First-principles data

harmonic transition-state theory on RPBE//rev-vdW-DF2 predicts that the decomposition of *Al(CH3)3 to *Al(CH3)2 and *CH3 over Al-terminated θ-CuAl2(001) already covered by 21.9 Cu adatoms per nm² (slab area 1.46 × 10⁻¹⁴ cm² per cell) (remark: the surface itself rearranges; the layer rearranges into a lower form than its reference; an adsorbed state may be short-lived; the layer has a lower arrangement that the search missed; the barrier may be too high, as the path starts above the reactants' lowest state; counts from the reactant's rearranged layer; the top may be too high, as its layer is in a higher form than the reactant's; the layer is metastable; the products may have a lower form, or attract) has a base-10 logarithm of the per-site reverse rate constant in s⁻¹ at 300 °C and unit coverages of 12.3. harmonic transition-state theory on rev-vdW-DF2 predicts that the dissociation of adsorbed RhCl2 into adsorbed RhCl and Cl on Si-precovered Rh(111) (15.9 Si atoms per nm²) (slab area 1.01 × 10⁻¹⁴ cm² per cell) (remark: this method missed its lab check on clean surfaces' barriers) has a base-10 logarithm of the per-site reverse rate constant in s⁻¹ at 300 °C and unit coverages of 10.0. harmonic transition-state theory on rev-vdW-DF2 predicts that Al(CH3CH(CH2)CH3)I2(ad) dissociation to Al(CH3CH(CH2)CH3)I(ad) + I(ad) over Al3Ti(110) (Al termination) (remark: this method missed its lab check on barriers) has a base-10 logarithm of the per-site reverse rate constant in s⁻¹ at 300 °C and unit coverages of 11.8 and a log10 γ at 300 °C, γ = reaction probability per gas-surface collision of 0.0. harmonic transition-state theory on optB88-vdW//rev-vdW-DF2 gives NbI5* + SiI3* → NbI4* + SiI4* on NbSi2(10-12) (Si termination) (remark: the same calculation in rev-vdW-DF2 missed its lab check on barriers; the surface itself rearranges; close to its periodic image, so may depend on the cell's size; further bonds break past the saddle) a base-10 logarithm of the per-site reverse rate constant in s⁻¹ at 300 °C and unit coverages of 10.0. harmonic transition-state theory on RPBE//rev-vdW-DF2 predicts that SiFI(ads) → SiF(ads) + I(ads) on NiSi(111) with mixed Ni/Si termination (remark: the saddle has no imaginary mode on a rigid slab; the surface itself rearranges; the saddle is mainly another motion than the bond's breaking) has a base-10 logarithm of the per-site reverse rate constant in s⁻¹ at 300 °C and unit coverages of 3.9. harmonic transition-state theory on optB88-vdW//rev-vdW-DF2 gives RuO3(OH)(a) → RuO4(a) + H(a) on the Al-terminated (100) face of RuAl (remark: the same calculation in rev-vdW-DF2 missed its lab check on barriers; the surface itself rearranges) a base-10 logarithm of the per-site reverse rate constant in s⁻¹ at 300 °C and unit coverages of 2.1. harmonic transition-state theory on optB88-vdW//rev-vdW-DF2 gives the reaction cyclo[CH(SiI3)CHCHCHCH]* → cyclo[CH(SiI2)CHCHCHCH]* + I* on Si-terminated hexagonal MoSi2(10-11) (remark: the same calculation in rev-vdW-DF2 missed its lab check on barriers; the surface itself rearranges) a base-10 logarithm of the per-site reverse rate constant in s⁻¹ at 300 °C and unit coverages of -0.6. harmonic transition-state theory on RPBE//rev-vdW-DF2 predicts that the elementary step Si3H8* + * → SiH3SiH2* + SiH3* on Si-terminated TiSi2(111) in the C54 phase (remark: an earlier saddle may be higher; it probably has a faster way to split) has a base-10 logarithm of the per-site reverse rate constant in s⁻¹ at 300 °C and unit coverages of 5.4 and a log10 γ at 300 °C, γ = reaction probability per gas-surface collision of -12.2. harmonic transition-state theory on RPBE//rev-vdW-DF2 gives the dissociation of adsorbed SiH4 into adsorbed SiH3 and H on Si-precovered Ir(111) (7.8 Si atoms per nm²) (slab area 1.03 × 10⁻¹⁴ cm² per cell) a base-10 logarithm of the per-site reverse rate constant in s⁻¹ at 300 °C and unit coverages of 1.3 and a log10 γ at 300 °C, γ = reaction probability per gas-surface collision of -6.5. harmonic transition-state theory on rev-vdW-DF2 gives the elementary step MoO2I2* + B* → MoO2I* + BI* on Mo(110) (remark: this method missed its lab check on barriers; a bond is so stretched that an adsorbate may be little more than its pieces) a base-10 logarithm of the per-site reverse rate constant in s⁻¹ at 300 °C and unit coverages of 8.6. harmonic transition-state theory on RPBE//rev-vdW-DF2 gives the surface reaction BH2I_ads → BHI_ads + H_ads on single-crystal Cu(111) (remark: only an estimate, as no saddle converged; a reactant or product has no intact minimum) a base-10 logarithm of the per-site reverse rate constant in s⁻¹ at 300 °C and unit coverages of 9.4. harmonic transition-state theory on optB88-vdW//rev-vdW-DF2 gives the surface reaction Ta(C2H5)Cl4_ads + H_ads → TaCl4_ads + C2H6_ads on Al-terminated Al3Ta(110) (remark: the same calculation in rev-vdW-DF2 missed its lab check on barriers; the program warned about an electronic state) a base-10 logarithm of the per-site reverse rate constant in s⁻¹ at 300 °C and unit coverages of -3.9. harmonic transition-state theory on r2SCAN+rVV10//rev-vdW-DF2 gives the surface reaction TiI4* + AlH3* → AlH3I* + TiI3* on the Al-terminated γ-TiAl(110) surface (remark: the same calculation in rev-vdW-DF2 missed its lab check on barriers; a bond is so stretched that an adsorbate may be little more than its pieces; the energy of spin polarization is rev-vdW-DF2's; only an estimate, as no saddle converged; the slab's lower magnetic state isn't used; further bonds break past the saddle) a base-10 logarithm of the per-site reverse rate constant in s⁻¹ at 300 °C and unit coverages of -6.0. harmonic transition-state theory on optB88-vdW//rev-vdW-DF2 gives the reaction Al(CH3CH(CH2)CH3)2(CH2CHCH2)* → Al(CH3CH(CH2)CH3)2* + CH2CHCH2* on Al/Co-terminated CoAl(110) (remark: the same calculation in rev-vdW-DF2 missed its lab check on barriers; no saddle, as the path falls straight to the products) a base-10 logarithm of the per-site reverse rate constant in s⁻¹ at 300 °C and unit coverages of 10.2 and a log10 γ at 300 °C, γ = reaction probability per gas-surface collision of 0.0. harmonic transition-state theory on rev-vdW-DF2 predicts that Ru–CH2C(CH)CH2 bond cleavage in Ru(CH2C(CH)CH2)(CO)3*, yielding Ru(CO)3* and CH2C(CH)CH2*, on Ru(10-11) (remark: this method missed its lab check on barriers; a ligand is bound by another atom than usual; only an estimate, as no saddle converged) has a base-10 logarithm of the per-site reverse rate constant in s⁻¹ at 300 °C and unit coverages of 8.5. harmonic transition-state theory on r2SCAN+rVV10//rev-vdW-DF2 predicts that the surface reaction ScI3* + AlI2* ⟶ AlI3* + ScI2* on the Al/Sc-terminated Al3Sc(111) slab (remark: the same calculation in rev-vdW-DF2 missed its lab check on barriers; the barrier may be too low, as DFT didn't follow the whole path) has a base-10 logarithm of the per-site reverse rate constant in s⁻¹ at 300 °C and unit coverages of 13.1. harmonic transition-state theory on rev-vdW-DF2 gives SiCl2_ad → SiCl_ad + Cl_ad on the (010) facet of ScSi terminated by both Sc and Si (axis lengths c < a < b) (remark: this method missed its lab check on barriers; the program warned about an electronic state; a bond is so stretched that an adsorbate may be little more than its pieces; the barrier may be far too high, as the path may not begin at the reactant's lowest pose; only an estimate, as no saddle converged) a base-10 logarithm of the per-site reverse rate constant in s⁻¹ at 300 °C and unit coverages of -3.2. harmonic transition-state theory on optB88-vdW//rev-vdW-DF2 predicts that the decomposition of adsorbed Mo(NH)(CO)4 to adsorbed Mo(CO)4 and NH over the Mo/N-terminated (001) surface of β-Mo2N (remark: the same calculation in rev-vdW-DF2 missed its lab check on barriers; a bond is so stretched that an adsorbate may be little more than its pieces; a ligand is bound by another atom than usual) has a base-10 logarithm of the per-site reverse rate constant in s⁻¹ at 300 °C and unit coverages of 7.2. harmonic transition-state theory on r2SCAN+rVV10//rev-vdW-DF2 predicts that the reaction SiH2SiH2* → 2 SiH2* on Ru/Si-terminated CsCl-type RuSi(110) (remark: the same calculation in rev-vdW-DF2 missed its lab check on barriers) has a base-10 logarithm of the per-site reverse rate constant in s⁻¹ at 300 °C and unit coverages of 10.3. harmonic transition-state theory on RPBE//rev-vdW-DF2 predicts that WOI2_ads → WOI_ads + I_ads on silicon-terminated tetragonal WSi2(112) (remark: no saddle, as the path falls straight to the products) has a base-10 logarithm of the per-site reverse rate constant in s⁻¹ at 300 °C and unit coverages of 4.3. harmonic transition-state theory on r2SCAN+rVV10//rev-vdW-DF2 predicts that the reaction SiHCH3* → CH3* + SiH* on Si-terminated TaSi2(10-12) (remark: the same calculation in rev-vdW-DF2 missed its lab check on barriers) has a base-10 logarithm of the per-site reverse rate constant in s⁻¹ at 300 °C and unit coverages of 0.7. harmonic transition-state theory on RPBE//rev-vdW-DF2 predicts that SiF3I(a) → SiF2I(a) + F(a) on the Si-terminated (110) face of Mo3Si (remark: DFT didn't follow the whole path) has a base-10 logarithm of the per-site reverse rate constant in s⁻¹ at 300 °C and unit coverages of -3.4 and a log10 γ at 300 °C, γ = reaction probability per gas-surface collision of -14.4. harmonic transition-state theory on r2SCAN+rVV10//rev-vdW-DF2 predicts that the dissociation step Cl2* → 2Cl* on the silicon-terminated (011) surface of IrSi (indexed with b < a < c) (remark: the same calculation in rev-vdW-DF2 missed its lab check on barriers; no saddle, as the path falls straight to the products; a reactant or product has no intact minimum) has a base-10 logarithm of the per-site reverse rate constant in s⁻¹ at 300 °C and unit coverages of -18.3.